Q: What does DFT-LDA give for B4PN3 (P-43m, No. 215)?
A: The volume per atom is 7 Å³/atom.

Q: What does SevenNet-l3i5 (machine-learned potential) give for GaAuPdSn (P3m1, No. 156)?
A: The G_Hill is 8.18 GPa, the E_Hill is 23.76 GPa, the stiffness matrix element C11 is 86.63 GPa, the stiffness matrix element C12 is 79.78 GPa, the stiffness matrix element C13 is 79.11 GPa and the stiffness matrix element C33 is 125.4 GPa.

Task: estimate the DFT (PBEsol) result for InAl2N3 (I-4m2) (-1.5% biaxial strain in the (001) plane).
Answer: electron effective mass 0.21 m_e

Q: What does WC give for TaZrC2 (I41/amd) (remark: doubtful: it includes the strain energy of another functional's geometry)?
A: The formation energy per atom is -0.8 eV per atom.